Simulation summary

The (010) surface of Sr2PdAuIn4 [Amm2] (11.4 Å film) was studied in MACE-MPA-0 (machine-learned potential), where its surface energy γ equals 0.68 J m-2. orthorhombic SnIn₂TeO₈ [Cmmm, #65] was studied in GGA-PBEsol, where its enthalpy of formation equals -1.46 eV per atom. Within HSEsol+SOC, the (11-20) surface of Mg2Zn3Se4Te [R3m] (8.2 Å film) is found to have a calculated energy band gap of 2.76 eV. Within SevenNet-l3i5 (machine-learned potential), ZrTa2NbN4 [P-6m2] is found to have a compression modulus of 333 GPa.